{"formula": "an antiparallel bilayer of PtS2 midway between AbC AcB and AbC BaC stacking", "case": "under a vertical pressure of 1 GPa, sites lettered from the bottom, anions in capitals", "xc": "DFT-LDA", "remark": "not checked against measurements", "energy (enthalpy) relative to AbC AcB stacking [meV per unit cell]": 39.34, "interlayer spacing between the facing atomic planes [Å]": 2.662}